Simulation summary

Q: What does r²SCAN+U+rVV10 give for NiCsSbCl6 (#149)?
A: The mean electron effective mass is 21.00 m_e.

Q: What does r²SCAN give for PtBaAsO6 (#149)?
A: The formation energy is -1.53 eV/atom.

Q: What does r²SCAN give for BiPd14Mg (#123)?
A: The colour CIELAB (L*) is 84, the colour CIELAB (a*) is 1, the colour CIELAB (b*) is 3 and the colour CIELAB (C*) is 4.

Q: What does r²SCAN give for HfTaAlC (P-6m2)?
A: The volume is 15.2 Å³/atom.

Q: What does r²SCAN give for Zn2Ni5Ta (#139)?
A: The formation energy is -0.30 eV/atom.

Q: What does r²SCAN give for MoTa4 (#87)?
A: The field gradient Vzz (Ta) is -0.78 ×10²¹ V/m², the field gradient's asymmetry (Ta) is 0.46, the quadrupole coupling size (Ta) is 59.7 MHz, the highest NQR line (Ta) is 12.5 MHz, the field gradient Vzz (Mo) is -2.09 ×10²¹ V/m² and the field gradient's asymmetry (Mo) is 0.00.

Q: What does r²SCAN+rVV10 give for CoC34O4 (#166)?
A: The energy above hull is 407 meV/atom, the cohesive energy is 6.97 eV/atom and the density is 1.97 g/cm³.

Q: What does r²SCAN+rVV10 give for ScLa3Sr3Te8 (#166)?
A: The absorption of a small sphere in water (400 to 700 nm) is 5.5 μm²/μm³ and the absorption of a small sphere in water (700 to 1350 nm) is 5.5 μm²/μm³.

Task: estimate the r²SCAN+rVV10 shifted to the HSE06 gap result for TbPr2Na3Te6 (#12).
Answer: refractive index at 589 nm (perpendicular to the ab plane) 2.81, refractive index at 589 nm (along b) 3.13 and refractive index at 589 nm (along a) 3.13

Q: What does r²SCAN give for CuCsH2 (#166)?
A: The quadrupole coupling size (Cu) is 23.6 MHz and the highest NQR line (Cu) is 12.0 MHz.

Q: What does HSE give for Ag2HgSiS4 (Pmn21)?
A: The calculated band gap is 1.66 eV.

Task: estimate the r²SCAN+rVV10 result for TiBa2Se4 (#11).
Answer: bulk modulus 31 GPa

Q: What does r²SCAN give for CuRh2La2 (#15)?
A: The electrons per atom (filled shells, Cu 3d) is 9.7 and the band centre from the Fermi level (filled shells, Cu 3d) is -2.79 eV.

Q: What does r²SCAN give for CoPt12Cu3 (P4/mmm)?
A: The sizes of spin moments (with spin-orbit coupling, Co) is 2.31 μB.

Q: What does r²SCAN+rVV10 give for the 155Gd Mössbauer spectrum of Cs2NaGdCl6 (Fm-3m)?
A: The isomer shift against a source in SmPd3 (Gd) is 0.50 mm/s and the quadrupole coupling (Gd) is 0.00 mm/s.

Q: What does r²SCAN give for La6Pd2Ga (Immm)?
A: The volume is 30.4 Å³/atom.

Task: estimate the r²SCAN+rVV10 result for C9H7CrNO3 (P-1).
Answer: nearest neighbours (N–H) 1.01 Å, nearest neighbours (H–C) 1.08 Å, nearest neighbours (C–O) 1.16 Å, nearest neighbours (N–C) 1.35 Å and nearest neighbours (Cr–C) 1.79 Å

Task: estimate the r²SCAN result for SrIn2Ge2 (P-3m1).
Answer: formation energy -0.41 eV/atom

Task: estimate the r²SCAN result for Al2CuSr2 (#71).
Answer: plasma frequency 3.57 eV, rms Fermi velocity 4.51 ×10⁵ m/s, resistivity times mean free path 19.6 ×10⁻¹⁶ Ω m², lowest plasma frequency 2.16 eV, highest plasma frequency 4.15 eV and resistivity times mean free path along best axis 15.1 ×10⁻¹⁶ Ω m²

Q: What does r²SCAN give for SnCu4Pd7 (#164)?
A: The states at Fermi level with spin-orbit coupling is 0.37 per eV per atom.

Task: estimate the r²SCAN+rVV10 shifted to the HSE06 gap result for CdHo2S4 (#227) (remark: 4f levels left out).
Answer: refractive index at long wavelengths 2.35, electronic permittivity 5.52, refractive index at 589 nm 2.52, onset of direct absorption at 1 per μm 3.19 eV, calculated onset above band gap 1.13 eV and onset of direct absorption at 10 per μm 3.83 eV

Q: What does r²SCAN give for HfTiCAs (P-6m2)?
A: The permittivity at 633 nm (ε1) is 6.5 and the permittivity at 633 nm (ε2) is 14.

Task: estimate the r²SCAN shifted to the HSE06 gap result for ScSr2SbO6 (#12).
Answer: onset of direct absorption at 1 per μm 6.44 eV, calculated onset above band gap 0.83 eV, onset of direct absorption at 10 per μm 6.68 eV, direct absorption at 589 nm 0.00 per μm and efficiency of an ideal solar cell 0.5 μm thick by direct absorption 0.0 %

Q: What does r²SCAN give for Ga3Pd4ScLa2 (#115)?
A: The electrons per atom (filled shells, Pd 4d) is 9.2, the band centre from the Fermi level (filled shells, Pd 4d) is -3.50 eV, the electrons per atom (filled shells, Ga 4s) is 1.2, the band centre from the Fermi level (filled shells, Ga 4s) is -6.58 eV, the electrons per atom (filled shells, Ga 4p) is 2.2 and the band centre from the Fermi level (filled shells, Ga 4p) is -2.46 eV.